Simulation summary

- Pt(111) (clean surface), reaction Ru(tmm)(CO)3 → Ru(tmm)(CO)2* + CO* (Ru(tmm)(CO)3 = tricarbonyl(trimethylenemethane)ruthenium) at a full inhibitor layer of pyridine (bound by pyridine → C5H4N* + ½ H2; 4.2 per nm²), 1.67 nm² surface unit cell, gas-phase pressure of 10 Pa: transition-state theory on r2SCAN+rVV10 (remark: not checked against measurements; an unconfirmed saddle; with estimated vibrations) log10(r_net / s⁻¹) per site at 150 °C, competing reactions neglected -18.6, log10(r_net / s⁻¹) per site at 250 °C, competing reactions neglected -15.4, log10(r_net / s⁻¹) per site at 350 °C, competing reactions neglected -13.3
- amorphous SiO2 with 4.1 OH/nm² after O-H* + Ru(cymene)(chd) → O-Ru(cymene)(chd·H)*, reaction Ru(cymene)(chd·H)* + H2 → Ru(chd·H)(H2)* + cymene (with further changes of bonds), 1.45 nm² surface unit cell, gas-phase pressure of 10 Pa: transition-state theory on rev-vdW-DF2//r2SCAN+rVV10 (remark: not checked against measurements; one patch of a glass that a learned potential made; other bonds change too; the precursor's own reaction is doubtful; the slab has a lower form; with estimated vibrations) Arrhenius-form activation energy for release of the gaseous product from the surface at 250 °C 0.70 eV, common logarithm of k_des in s⁻¹ for the volatile product at 250 °C 10.9
- bare W(110), WF6 adsorbed on a full inhibitor layer of bis(dimethylamino)dimethylsilane (bound by SiMe2(NMe2)2 → SiC4H12N* + C2H6N*; 1.3 per nm²), 1.48 nm² cell: optB88-vdW//r2SCAN+rVV10 (remark: not checked against measurements; the inhibitors move aside, over an unknown barrier) molecular adsorption energy (negative if bound) -0.61 eV
- hydroxylated monoclinic ZrO2(-111), with 4.5 bridging OH per nm², reaction O-H* + MoCl5 → O-MoCl4* + HCl at a full inhibitor layer of ethanol (bound by EtOH + OH* → C2H5O* + H2O; 4.5 per nm²), less one molecule per cell,, 1.33 nm² cell, gas at 10 Pa: transition-state theory on HSE06-D3(BJ)//r2SCAN+rVV10 (remark: not checked against measurements; with estimated vibrations) Ea(from adsorbed state, 400 °C) in the Arrhenius rate law 0.10 eV, log10 k_fwd (k_fwd in s⁻¹, adsorbed reactant) at 400 °C 12.8, decadic logarithm of the reverse reaction rate constant, k in s⁻¹, at 400 °C 6.9, decadic logarithm of the reaction probability per incident molecule at 400 °C 0.0
- a-MoO3 surface (4.1 OH nm⁻²) representing the native oxide of molybdenum, reaction [C4H9O3P]H* + Ru(EtCp)2 → [C4H9O3P]Ru(EtCp)* + EtCpH (Ru(EtCp)2 = bis(ethylcyclopentadienyl)ruthenium) at a full inhibitor layer of butylphosphonic acid (bound by BuPO3H2 + OH* → PC4H10O3* + H2O; 3.4 per nm²), less one molecule per cell,, lateral cell area: 1.46 nm²: HSE06-D3(BJ)//r2SCAN+rVV10 (remark: not checked against measurements; its electronic state is in doubt; may be too low, as electrons probably enter the slab's coarsely sampled conduction band; one patch of a glass that a learned potential made; the reference layer relaxed to a lower form) reaction energy from the separated reactants to the adsorbed products 0.55 eV, overall reaction energy, separated reactants to separated products 2.22 eV
- Cu(111) (clean surface), reaction [C6H6N]* + Ta(NtBu)(NMe2)3 → NMe2* + [C6H6N]Ta(NtBu)(NMe2)2 (Ta(NtBu)(NMe2)3 = (tert-butylimido)tris(dimethylamido)tantalum) at a full inhibitor layer of aniline (bound by aniline → C6H6N* + ½ H2; 5.4 per nm²), 1.48 nm² surface unit cell, gas-phase pressure of 10 Pa: transition-state theory on optB88-vdW//r2SCAN+rVV10 (remark: not checked against measurements; a surface atom is drawn up, over an unknown barrier; with estimated vibrations) Arrhenius-form activation energy for release of the gaseous product from the surface at 250 °C 1.66 eV, common logarithm of k_des in s⁻¹ for the volatile product at 250 °C 4.0
- Co(0001) (clean surface), reaction CoCp2 → Co(C5H5)* + C5H5* (CoCp2 = bis(cyclopentadienyl)cobalt) at a full inhibitor layer of acetic acid (bound by AcOH → C2H3O2* + ½ H2; 6.8 per nm²), less one molecule per cell,, 1.47 nm² surface unit cell, gas-phase pressure of 10 Pa: transition-state theory on optB88-vdW//r2SCAN+rVV10 (remark: not checked against measurements; a structure isn't fully relaxed; from a constrained structure, not a true saddle; its electronic state is in doubt; the final products' energy is unknown; the inhibitors move aside, over an unknown barrier; with estimated vibrations) log10(r_net / s⁻¹) per site at 150 °C, competing reactions neglected -41.9, log10(r_net / s⁻¹) per site at 250 °C, competing reactions neglected -34.2, log10(r_net / s⁻¹) per site at 350 °C, competing reactions neglected -28.9
- monoclinic HfO2(001) after amination to coverages of 3.8 nm⁻² bridging NH2 and 3.8 nm⁻² bridging OH, reaction MoCl5 → MoCl4* + Cl*, lateral cell area: 1.06 nm²: optB88-vdW//r2SCAN+rVV10 (remark: r2SCAN+rVV10 missed its lab check on barriers; a higher saddle may lie on the way; an unconfirmed saddle; the adsorbed molecule has a nearly broken bond; the saddle may be that of another motion; the slab has a lower form) transition-state energy relative to the adsorbed state 0.10 eV
- clean germanium (100) surface with p(2×2) ordering of buckled dimers, reaction PH2(tBu) → PH(tBu)* + H* (PH2(tBu) = (tert-butyl)phosphine), lateral cell area: 1.28 nm²: HSE06-D3(BJ)//r2SCAN+rVV10 (remark: r2SCAN+rVV10 missed its lab check on barriers; a lower path may exist) transition-state energy relative to the adsorbed state 1.01 eV, ETS relative to the separated reactants -0.69 eV
- bare Ru(0001), tricarbonyl(trimethylenemethane)ruthenium adsorbed on a full inhibitor layer of benzoic acid (bound by PhCOOH → C7H5O2* + ½ H2; 1.9 per nm²), 1.57 nm² cell: r2SCAN+rVV10 (remark: not checked against measurements) molecular adsorption energy (negative if bound) -0.66 eV
- bare TiN(100), reaction C2H5S* → C2H4 + S* + H* at a full inhibitor layer of diethyl sulfide (bound by Et2S → C2H5S* + C2H5*; 2.2 per nm²), 1.78 nm² cell: transition-state theory on rev-vdW-DF2//r2SCAN+rVV10 (remark: r2SCAN+rVV10 missed its lab check on layers' densities and losses; with estimated vibrations) log10(r_net / s⁻¹) per site at 150 °C, competing reactions neglected -8.6, log10(r_net / s⁻¹) per site at 250 °C, competing reactions neglected -4.3, log10(r_net / s⁻¹) per site at 350 °C, competing reactions neglected -1.5, log10(r_net / s⁻¹) per site at 450 °C, competing reactions neglected 0.6
- Si(100)-(2×1), with one NH2 and one H on each dimer, and every NH2 on the same side of the row, reaction Si-H* + RuO4 → Si-(RuO4·H)*, 1.18 nm² cell: r2SCAN+rVV10 dTS(H–O) of the bond formed in the reaction 1.77 angstrom, dTS(O–Si) of the bond formed in the reaction 2.44 angstrom, dTS(Si–H) of the bond cleaved in the reaction 1.54 angstrom, lower bound on ν_imag of the transition state 143 cm^-1, zero-point energy correction to the transition-state energy relative to the separated reactants -0.03 eV
- Mo(110) (clean surface), Mo(CO)6 adsorbed on a full inhibitor layer of octylphosphonic acid (bound by OctPO3H2 → PC8H18O3* + ½ H2; 5.9 per nm²), less one molecule per cell,, 1.54 nm² surface unit cell, gas-phase pressure of 10 Pa: transition-state theory on optB88-vdW//r2SCAN+rVV10 (remark: not checked against measurements; the reference layer relaxed to a lower form; with estimated vibrations) log10(θ) at adsorption-desorption equilibrium for the intact molecule, 250 °C, reactions ignored -5.9
- amorphous WO3 with 4.1 OH/nm² (model of the native oxide on W), reaction C5H13O3Si* + H2 → C5H14O3Si + H* at a full inhibitor layer of trimethoxy(propyl)silane (bound by Si(nPr)(OMe)3 + H* → SiC5H13O2* + CH4O; 2.0 per nm²), 1.46 nm² surface unit cell, gas-phase pressure of 10 Pa: transition-state theory on r2SCAN+rVV10 (remark: this method missed its lab check on layers' densities and losses; one patch of a glass that a learned potential made; the adsorbed and transition states count from slightly different forms of the surface; the reference surface relaxed to a lower form) Ea(from adsorbed state, 250 °C) in the Arrhenius rate law 2.07 eV, log10 of the prefactor of the reaction from the adsorbed state in s⁻¹ at 250 °C 10.0, log10 k_fwd (k_fwd in s⁻¹, adsorbed reactant) at 250 °C -9.9
- Si0.5Ge0.5(100) with OH on each dimer's Si and H on its Ge, on alternate sides of the row, reaction Ge-H* + Ru(EtCp)2 → Ge-Ru(EtCp)* + EtCpH (Ru(EtCp)2 = bis(ethylcyclopentadienyl)ruthenium) at a full inhibitor layer of (dimethylamino)trimethylsilane (bound by SiMe3(NMe2) + H* → SiC3H9* + C2H7N; 3.3 per nm²), lateral cell area: 1.22 nm²: rev-vdW-DF2//r2SCAN+rVV10 (remark: not checked against measurements; a structure isn't fully relaxed; from a constrained structure, not a true saddle; one random arrangement of the alloy) ETS relative to the separated reactants 6.02 eV, transition-state energy relative to the adsorbed state 6.52 eV, transition-state energy difference between the inhibited and uninhibited surfaces (inhibited − uninhibited, each at its best site) 5.03 eV
- NH2/NH-terminated amorphous Si3N4 (4.3 NH2/nm², 4.3 NH/nm²), tetrakis(dimethylamido)hafnium adsorbed on a full inhibitor layer of (3-aminopropyl)triethoxysilane (bound by APTES → SiC9H22NO3* + H*; 1.7 per nm²), less one molecule per cell,, lateral cell area: 1.16 nm²: rev-vdW-DF2//r2SCAN+rVV10 (remark: not checked against measurements; one patch of a glass that a learned potential made; the slab has a lower form) molecular adsorption energy (negative if bound) -0.73 eV
- H-terminated 4H-SiC(0001) (one H per surface Si atom), tricarbonyl(trimethylenemethane)ruthenium adsorbed, lateral cell area: 0.98 nm²: HSE06-D3(BJ)//r2SCAN+rVV10 (remark: not checked against measurements; on the hexagonally stacked one of this polytype's two terraces) molecular adsorption energy (negative if bound) -0.45 eV
- Ir(111) (clean surface), (cyclopentadienyl)tris(dimethylamido)hafnium adsorbed, lateral cell area: 1.02 nm²: transition-state theory on optB88-vdW//r2SCAN+rVV10 (remark: not checked against measurements; crowded by its periodic images; the adsorbed molecule has a nearly broken bond) Arrhenius activation energy Ea,des for desorption of the intact molecule, T = 250 °C 3.06 eV, log10 of the first-order rate constant for molecular desorption in s⁻¹ at 150 °C -13.9, log10 of the first-order rate constant for molecular desorption in s⁻¹ at 250 °C -6.9, log10 of the first-order rate constant for molecular desorption in s⁻¹ at 350 °C -2.2, log10 of the first-order rate constant for molecular desorption in s⁻¹ at 450 °C 1.2
- a-Al2O3 with a surface OH coverage of 7.2 per nm², reaction SiMe2(NMe2)2 → SiMe2(NMe2)* + NMe2* (with one of the surface's OH pulled off it and onto the Si in the product's settled form, so that the unit has no bond to the surface; SiMe2(NMe2)2 = bis(dimethylamino)dimethylsilane), 1.11 nm² surface unit cell, gas-phase pressure of 10 Pa: transition-state theory on ωB97M-V//r2SCAN+rVV10 (remark: r2SCAN+rVV10 missed its lab check on sticking probabilities; a product has no bond to the surface, and might desorb; one patch of a glass that a learned potential made; other bonds change too; the product can fall back, so it assumes a further step that takes 1 s; the saddle covers only part of the step; the slab has a lower form; with estimated vibrations) log10(r_net / s⁻¹) per site at 150 °C, competing reactions neglected -9.5, log10(r_net / s⁻¹) per site at 250 °C, competing reactions neglected -8.6, log10(r_net / s⁻¹) per site at 350 °C, competing reactions neglected -8.1, log10(r_net / s⁻¹) per site at 450 °C, competing reactions neglected -8.7
- a-InGaZnO4 with a surface OH coverage of 6.9 per nm², reaction O-H* + RuCp2 → O-Ru(C5H5)* + CpH (RuCp2 = bis(cyclopentadienyl)ruthenium), lateral cell area: 1.16 nm²: rev-vdW-DF2//r2SCAN+rVV10 (remark: r2SCAN+rVV10 missed its lab check on barriers; one patch of a glass that a learned potential made; the slab has a lower form) transition-state energy relative to the adsorbed state 1.84 eV, ETS relative to the separated reactants 0.99 eV
- amorphous TiO2 with 4.1 OH per nm², carrying the product of O-H* + Ru(chd)(CO)3 → O-Ru(CO)3(chd·H)*, reaction Ru(CO)3(chd·H)* + H2 → Ru(CO)2(chd·H)(H2)* + CO, 1.46 nm² surface unit cell, gas-phase pressure of 10 Pa: transition-state theory on r2SCAN+rVV10 (remark: not checked against measurements; a lower path may exist; one patch of a glass that a learned potential made; the ligand could probably leave far faster unaided; with estimated vibrations) log10(r_net / s⁻¹) per site at 150 °C, competing reactions neglected -13.9, log10(r_net / s⁻¹) per site at 250 °C, competing reactions neglected -10.6, log10(r_net / s⁻¹) per site at 350 °C, competing reactions neglected -8.4, log10(r_net / s⁻¹) per site at 450 °C, competing reactions neglected -6.8
- bare C54 TiSi2(001) surface, reaction HfCp(OMe)3 → C8H13HfO3* + H* (by C-H scission; HfCp(OMe)3 = (cyclopentadienyl)trimethoxohafnium), lateral cell area: 1.57 nm²: rev-vdW-DF2//r2SCAN+rVV10 (remark: r2SCAN+rVV10 missed its lab check on barriers; other bonds change too; the slab has a lower form) transition-state energy relative to the adsorbed state 0.91 eV, ETS relative to the separated reactants -2.36 eV
- amorphous RuO2 film on Ru(0001) bearing 3.8 OH/nm² (model of the native oxide on Ru), reaction Ru(EtCp)2 → C14H17Ru* + H* (by C-H scission; Ru(EtCp)2 = bis(ethylcyclopentadienyl)ruthenium) at a full inhibitor layer of butanethiol (bound by BuSH + OH* → C4H9S* + H2O; 3.8 per nm²), less one molecule per cell,, lateral cell area: 1.57 nm²: optB88-vdW//r2SCAN+rVV10 (remark: not checked against measurements; its electronic state is in doubt; one patch of a glass that a learned potential made; the reference layer relaxed to a lower form) reaction energy from the separated reactants to the adsorbed products 0.89 eV
- bare cubic TaN(100), distorted, reaction Mo(cht)(CO)3 → Mo(cht)(CO)2* + CO* (Mo(cht)(CO)3 = tricarbonyl(cycloheptatriene)molybdenum), lateral cell area: 1.54 nm²: rev-vdW-DF2//r2SCAN+rVV10 (remark: not checked against measurements; a structure isn't fully relaxed; its electronic state is in doubt; the ideal slab's distortion is peculiar to this cell) reaction energy with the products still adsorbed and the surface annealed, referenced to the separated reactants -2.57 eV